At the PBEsol+D3 level, BrF3 [Cmc2_1, No. 36] (+3% uniaxial strain along [001]) shows a hole mass (harmonic mean over directions) of 1.839 m_e. At the PW91 level, KAgMnS2 [I-4m2, No. 119] (remark: not the ground state) shows a hole mass (harmonic mean over directions) of 1.653 m_e and a largest spin moment on one atom of 4.291 μB. At the GGA-PBEsol level, Rb4HgP2 [R-3m, No. 166] (on the lattice of K4HgP2) shows a hole mass (harmonic mean over directions) of 1.425 m_e. At the GGA-PBEsol level, Ga3AlP3As [R3m, No. 160] (-1.5% biaxial strain in the (11-20) plane) shows a hole mass (harmonic mean over directions) of 0.242 m_e, an energy relative to the unstrained cell of 5.386 meV/atom and a mean in-plane stress, positive in tension of -2.688 GPa. At the GGA-PBE level, ZrGeSi2O8 [C2, No. 5] (remark: doubtful) shows a hole mass (harmonic mean over directions) of 3.196 m_e. At the SCAN level, Ti4PdPt3Sn4 [P-43m, No. 215] (+6.75% shear strain between [110] and [001]) shows a hole mass (harmonic mean over directions) of 0.734 m_e. According to GGA-PBEsol, HfOS [P2_13, No. 198] (-0.75% biaxial strain in the (001) plane) has a hole mass (harmonic mean over directions) of 0.584 m_e, an energy relative to the unstrained cell of 1.296 meV/atom and a mean in-plane stress, positive in tension of -1.754 GPa. According to GGA-PBE, In3AlO6 [R3, No. 146] (remark: doubtful) has a hole mass (harmonic mean over directions) of 2.640 m_e. According to GGA-PBE, GeSi3 [P3m1, No. 156] (-1.2% biaxial strain in the (0001) plane) has a hole mass (harmonic mean over directions) of 0.205 m_e, an energy relative to the unstrained cell of 4.029 meV/atom and a mean in-plane stress, positive in tension of -2.593 GPa. According to PW91, MgZnO2 [Cm, No. 8] (+4.5% uniaxial strain along [001]) has a hole mass (harmonic mean over directions) of 0.846 m_e. According to r²SCAN, a sheet of MoS2 (+1.5% uniaxial strain along a shortest lattice vector) has a hole mass (harmonic mean over directions) of 2.318 m_e, an energy relative to the unstrained cell of 2.435 meV/atom and a uniaxial stress, positive in tension of 1.856 N/m. According to GGA-PBEsol, CuInW2O8 [P2] (remark: doubtful) has a hole mass (harmonic mean over directions) of 2.781 m_e. At the r²SCAN level, zinc-blende BSb shows a hole mass (harmonic mean over directions) of 0.192 m_e. At the r2SCAN+D3(BJ)-ATM level, Al2SbAs [P-4m2, No. 115] shows a hole mass (harmonic mean over directions) of 0.213 m_e. At the GGA-PBE level, RbBiO2 [R-3m, No. 166] shows a hole mass (harmonic mean over directions) of 1.914 m_e. At the GGA-PBE level, GeSi3O8 [C2] (-0.75% biaxial strain in the (001) plane) shows a hole mass (harmonic mean over directions) of 2.401 m_e, an energy relative to the unstrained cell of 0.571 meV/atom and a mean in-plane stress, positive in tension of -0.410 GPa. At the GGA-PBEsol level, Rb3K3Ag2O2 [P-4m2, No. 115] (remark: doubtful: the gap is so narrow that the bands may be inverted) shows a hole mass (harmonic mean over directions) of 1.088 m_e. According to r²SCAN, SnC8Si [P1] (P1 order with 80% unlike pairs) has a hole mass (harmonic mean over directions) of 0.642 m_e. At the GLLB-SC level, Ba3AsPO8 [R3m, No. 160] (+3% uniaxial strain along [0001]) (remark: doubtful) shows a hole mass (harmonic mean over directions) of 2.664 m_e. At the GGA-PBEsol level, HfSnGe2O8 [I-4, No. 82] (-0.8% uniaxial strain along [001]) (remark: doubtful) shows a hole mass (harmonic mean over directions) of 4.591 m_e. At the PBE+D4 level, NaBiO2 [C2/c] (+0.75% uniaxial strain along [001]) shows a hole mass (harmonic mean over directions) of 0.448 m_e, an energy relative to the unstrained cell of 0.340 meV/atom and a uniaxial stress, positive in tension of 0.899 GPa. At the GGA-PBEsol level, Cd3MgSe3Te [P3m1, No. 156] (+1.5% uniaxial strain along [11-20], other dimensions held) shows a hole mass (harmonic mean over directions) of 0.305 m_e, an energy relative to the unstrained cell of 1.110 meV/atom and a uniaxial stress, positive in tension of 0.981 GPa. According to LAK, PbGeSSe [Pmc2_1, No. 26] (-1% biaxial strain in the (010) plane) (remark: doubtful: it relaxed to a cell whose proportions differ from the given one's by over 8%) has a hole mass (harmonic mean over directions) of 1.291 m_e, an energy relative to the unstrained cell of 0.711 meV/atom and a mean in-plane stress, positive in tension of -0.424 GPa. According to GFN1-xTB (tight binding), W4S5Se3 [P3m1, No. 156] (-1% biaxial strain in the (0001) plane) has a hole mass (harmonic mean over directions) of 1.303 m_e, an energy relative to the unstrained cell of 2.541 meV/atom and a mean in-plane stress, positive in tension of -2.343 GPa. At the LAK level, alpha-Sr3P2O8 [R-3m] shows a hole mass (harmonic mean over directions) of 2.152 m_e. At the rSCAN level, gamma-CuI [F-43m, No. 216] (+2% biaxial strain in the (111) plane, other dimensions held) shows a hole mass (harmonic mean over directions) of 0.589 m_e. Experimentally, unstrained CuI (γ, F-43m) has a hole mass of 1.4 m_e. At the GGA-PBE level, GdAlO3 [R-3c, No. 167] (+1% uniaxial strain along [1-100]) (remark: doubtful: the cells may differ in a second way, such as a distortion that only some of them made, so their differences needn't come from the stated change) shows a hole mass (harmonic mean over directions) of 1.849 m_e, an energy relative to the unstrained cell of 0.493 meV/atom and a uniaxial stress, positive in tension of 3.051 GPa. At the GGA-PBEsol level, orthorhombic MgSiO3 perovskite shows a hole mass (harmonic mean over directions) of 1.401 m_e. According to LDA, Mg2TiSiO6 [Cm] (remark: doubtful) has a hole mass (harmonic mean over directions) of 3.828 m_e. According to r²SCAN, BaCaZr2O6 [P4/mmm, No. 123] (remark: doubtful) has a hole mass (harmonic mean over directions) of 1.303 m_e. According to GGA-PBE, Pb2SnTiS6 [Amm2, No. 38] (remark: doubtful) has a hole mass (harmonic mean over directions) of 1.488 m_e. At the r2SCAN+rVV10 level, Sr2AlTaO6 [P4/mmm, No. 123] (on the lattice of Sr2ScTaO6) (remark: doubtful) shows a hole mass (harmonic mean over directions) of 1.324 m_e.